{"compound": "polar orthorhombic HfO₂ (space group 29) with cation-site Ca at 6.25% and compensating O vacancies on 3.12% of the O sublattice", "system": "(001) film at -2% biaxial strain, one quasi-random Hf30Ca2O62 cell, lowest unconstrained path found for polarization reversal in 32 formula units", "method": "HSE06 on r²SCAN+rVV10 geometries", "remark": "not checked against measurements; the path passes a structure below both polar states", "switching barrier [meV per formula unit]": 29.0}
{"compound": "polar orthorhombic (Pca21) Hf₀.₅Zr₀.₅O₂ with Al on 6.25% of the cation sites and F on 3.12% of the anion sites", "system": "stress-free, one quasi-random Hf15Zr15Al2O62F2 cell, uniform polarization reversal through the tetragonal structure", "method": "HSE06 on r²SCAN+rVV10 geometries", "remark": "not checked against measurements; the tetragonal structure is distorted", "switching barrier [meV per formula unit]": 56.3}
{"compound": "ZnS (wurtzite), Mg content 16.7% of cation sites", "system": "stress-free, one quasi-random Zn40Mg8S48 cell, lowest unconstrained path found for polarization reversal in 48 formula units", "method": "r²SCAN+rVV10", "remark": "not checked against measurements", "switching barrier [meV per formula unit]": 78.9}
{"compound": "nitrogen-doped polar orthorhombic ZrO₂ (space group Pca2_1), N on 3.12% of anion sites, compensating V_O on 1.56% of O sites", "system": "(001) film at -2% biaxial strain, Zr32O61N2 cell, uniform polarization reversal with oxygen crossing the cation planes, through Pbcm", "method": "HSE06 on r²SCAN+rVV10 geometries", "remark": "not checked against measurements", "switching barrier [meV per formula unit]": 153.9}
{"compound": "polar orthorhombic (Pca21) HfO₂ with Al on 3.12% of the cation sites and H on 1.56% of the anion sites", "system": "stress-free, one quasi-random Hf31AlO63H cell, uniform polarization reversal with the polar and spacer layers swapping roles", "method": "LDA", "remark": "not checked against measurements; another path to the same state is lower", "switching barrier [meV per formula unit]": 134.1}
{"compound": "nitrogen-doped polar orthorhombic HfO₂ (space group Pca2_1), N on 3.12% of anion sites, compensating V_O on 1.56% of O sites", "system": "(111) film at +2% biaxial strain, Hf32O61N2 cell, uniform polarization reversal through the tetragonal structure", "method": "PBEsol", "remark": "not checked against measurements; the tetragonal structure is distorted", "switching barrier [meV per formula unit]": 47.4, "energy of the reversed state relative to the start, with the dopants left in place [meV per formula unit]": -1.0, "spontaneous polarization (half the charge switched along c) [μC/cm²]": 45.8}
{"compound": "polar orthorhombic (Pca21) HfO2 with Ti on 6.25% of the cation sites", "system": "(001) film at +2% biaxial strain, one quasi-random Hf30Ti2O64 cell, uniform polarization reversal with the polar and spacer layers swapping roles", "method": "PBEsol", "remark": "not checked against measurements; probably an upper bound", "switching barrier [meV per formula unit]": 8.1}
{"compound": "polar orthorhombic Hf₀.₅Zr₀.₅O₂ (space group 29) with cation-site Mg at 6.25% and compensating O vacancies on 3.12% of the O sublattice", "system": "(111) film at +2% biaxial strain, one quasi-random Hf15Zr15Mg2O62 cell, uniform polarization reversal with oxygen crossing the cation planes, through Pbcm", "method": "r²SCAN+rVV10", "remark": "not checked against measurements", "switching barrier [meV per formula unit]": 177.2, "energy of the reversed state relative to the start, with the dopants left in place [meV per formula unit]": 25.8, "spontaneous polarization (half the charge switched along c) [μC/cm²]": 72.3, "spontaneous polarization (normal to the film) [μC/cm²]": 41.1}